## Ag2YLa (110) surface [Fm-3m, cubic], 5.2 Å slab
hybrid DFT (HSE06) results
work function φ: 2.98 eV